First-principles data

## orthorhombic GeSi2O6 in C222, uniaxial strain ∥ [001]: +3%
GLLB-SC results
computed bandgap: 8.11 eV

## Nb2CAs MAX phase in P63/mmc, under biaxial strain of +2.4% in the (0001) plane
PET-OMat-S (machine-learned potential) results
average volume per atom: 15.0 Å^3/atom

## rhombohedral Mn3CoSi4 in R3, uniaxial strain ∥ [0001]: -3%
WC results
magnetization M: 0.21 Bohr magnetons per atom

## trigonal SnBi4Te7 in P-3m1, under biaxial strain of +2.4% in the (0001) plane
HSE06@PBE results
remark: doubtful: the step to a band edge, which was taken from another method's bands, may not hold here
computed bandgap: 0.40 eV

## InGa3Se4 in P3m1
DFT (LDA) results
effective mass of electrons: 0.07 m_0

## tetragonal GeSiO4 in I-4, under biaxial strain of +0.75% in the (001) plane
rigid-ion Morse (force field) results
remark: doubtful
average volume per atom: 18.9 Å^3/atom

## orthorhombic Co3Cu3Sn2 in Amm2
SevenNet-l3i5 (machine-learned potential) results
G_VRH: 30.90 GPa
Young's modulus (Voigt–Reuss–Hill average): 86.01 GPa
polycrystalline Poisson's ratio ν (Hill average): 0.392
speed of sound (longitudinal, polycrystalline): 4.332 km s⁻¹
aggregate shear-wave velocity VS: 1.827 km s⁻¹
elastic Debye temperature θD: 257.9 K

## orthorhombic SnSi2O6 in C222, ε_biax = +4.5% in the (001) plane, all other strains zero
HSE06@PBE results
computed bandgap: 4.73 eV

## rhombohedral Cd3MgS3Se in R3m
DFT-PBEsol results
average volume per atom: 25.0 Å^3/atom

## AgZnF3 in Pnma
DFT-PBEsol results
formation energy per atom: -1.73 eV per atom

## rhombohedral Sc2SrSnO6 in R3
DFT-PBE results
formation energy per atom: -2.83 eV per atom

## trigonal LaAlInN3 in P3m1
DFT (r2SCAN) results
harmonic mean of the directional hole effective masses: 0.677 m_0

## orthorhombic ZrSnS4 in Imma, constrained to the TiSnS4 lattice
DFT-PBEsol results
computed bandgap: 0.00 eV

## orthorhombic SnW2SiO8 in Imm2
MACE-MPA-0 (machine-learned potential) results
remark: without LO-TO splitting
maximum zone-center phonon frequency (no LO-TO splitting): 750 cm^-1

## monoclinic MgZn5S3Se3 in Pm
MACE-MPA-0 (machine-learned potential) results
bulk modulus B0: 59 GPa

## orthorhombic YScInN3 in Imm2
PET-OMAD-S (machine-learned potential) results
formation energy per atom: -1.23 eV per atom

## orthorhombic BeZnSeTe in Pmm2, under biaxial strain of +1.2% in the (100) plane
PBE+D3(BJ) results
average volume per atom: 22.7 Å^3/atom

## Ba2SnTiO6 in P4mm, +3% shear strain between [001] and [100]
DFT (r2SCAN) results
computed bandgap: 3.02 eV

## rhombohedral Zr3Mo2N5 in R-3m, under biaxial strain of -0.5% in the (0001) plane
PET-MAD-S 1.6 (machine-learned potential) results
average volume per atom: 11.2 Å^3/atom

## cubic TiAs in Fm-3m
DFT (LDA) results
bulk modulus B0: 137 GPa

## In2AlN2As in P3m1
DFT-PBEsol results
remark: doubtful: the cell is unstable against strain in DFT
elastic stiffness coefficient c11: 156.9 GPa
elastic stiffness coefficient c12: 69.33 GPa
elastic stiffness coefficient c13: 25.83 GPa
elastic stiffness coefficient c33: 109.4 GPa
elastic stiffness coefficient c44: -28.28 GPa

## Mg2GeSnN4 in Pc, +2% biaxial strain in the (001) plane
DFT (r2SCAN) results
computed bandgap: 1.89 eV

## cubic perovskite PbGeO3
DFT-PBE results
speed of sound (longitudinal, polycrystalline): 5.700 km s⁻¹
aggregate shear-wave velocity VS: 3.353 km s⁻¹
elastic Debye temperature θD: 485.8 K

## ZrMo3N4 in P-6m2, P3m1 order with 6% unlike pairs
DFT-PBEsol results
average volume per atom: 10.3 Å^3/atom